Simulation summary

Q: What does r2SCAN+U give for Pr2NiO4 [P42/ncm]?
A: The electron mass (in the ab plane) is 0.58 m_e and the electron mass (along c) is 0.87 m_e.

Q: What does r2SCAN give for Te2O5 [P21]?
A: The electron mass (at 7° from a) is 0.56 m_e, the electron mass (along b) is 1.7 m_e and the electron mass (at 7° from the normal to the ab plane) is 4.3 m_e.

Q: What does r2SCAN give for RhSbS3 [Pnma]?
A: The electron mass (along a) is 0.68 m_e, the electron mass (along c) is 0.70 m_e and the electron mass (along b) is 0.89 m_e.

Q: What does r2SCAN give for IrAsP [P21/c]?
A: The electron mass (at 3° from the normal to the bc plane) is 0.55 m_e, the electron mass (along b) is 1.2 m_e and the electron mass (at 3° from c) is 1.4 m_e.

Task: estimate the r2SCAN+rVV10 result for HgBr2 [Cmc21].
Answer: electron mass (along c) 0.33 m_e, electron mass (along b) 0.36 m_e and electron mass (along a) 0.53 m_e

Task: estimate the r2SCAN+rVV10 result for C4H8Cl3NO [Cc].
Answer: electron mass (at 7° from the normal to the bc plane) 4.0 m_e, electron mass (along b) 5.6 m_e and electron mass (at 7° from c) 18 m_e

Q: What does r2SCAN+U give for FeSc2VO6 [P1]?
A: The electron mass (at 2° from [10−1]) is 16 m_e and the electron mass (at 16° from b) is 36 m_e.

Q: What does r2SCAN+rVV10 give for Ba3P2Se8 [P21/c]?
A: The electron mass (along c) is 0.50 m_e, the electron mass (along b) is 0.80 m_e and the electron mass (along a) is 2.0 m_e.

Q: What does r2SCAN give for calcium copper selenite [C2/c]?
A: The electron mass (along b) is 14 m_e.

Task: estimate the r2SCAN result for Tl2Pt(CN)4 [P21/c].
Answer: electron mass (along b) 0.34 m_e, electron mass (at 2° from a) 1.0 m_e and electron mass (at 2° from the normal to the ab plane) 22 m_e

Q: What does r2SCAN+U give for RaNiO2 [Cmcm]?
A: The electron mass (along c) is 1.0 m_e, the electron mass (along a) is 1.6 m_e and the electron mass (along b) is 4.2 m_e.

Q: What does r2SCAN+rVV10 give for TlGa3Cl8 [C2/m]?
A: The electron mass (at 8° from [101]) is 1.2 m_e, the electron mass (along b) is 1.4 m_e and the electron mass (at 7° from [10−1]) is 1.5 m_e.

Q: What does r2SCAN+rVV10 give for KNaCd2Br6 [R3]?
A: The electron mass (in the ab plane) is 0.40 m_e and the electron mass (along c) is 0.31 m_e.

Task: estimate the r2SCAN+rVV10 result for Tl3Np2PuSe6 [C2/m].
Answer: electron mass (along a) 3.2 m_e and electron mass (along b) 4.2 m_e

Q: What does r2SCAN+rVV10 give for C9H13NO3 [P21]?
A: The electron mass (at 2° from the normal to the bc plane) is 3.6 m_e, the electron mass (along b) is 9.2 m_e and the electron mass (at 2° from c) is 16 m_e.

Q: What does r2SCAN give for Na3ZnB5O10 [P21/c]?
A: The electron mass (along [10−1]) is 0.50 m_e, the electron mass (at 12° from [101]) is 0.59 m_e and the electron mass (along b) is 0.61 m_e.